Formula & Space group & Theory & Density of electronic states at εF [per eV per atom] \\
\hline
BaPdGe & P213 & DFT-r2SCAN & 0.22 \\
BaIrIn & C2/m & DFT-r2SCAN & 0.57 \\
ZrNiAl & Pnma & DFT-r2SCAN & 0.66 \\
Ca6Pd3Pt & P21/m & DFT-r2SCAN & 0.39 \\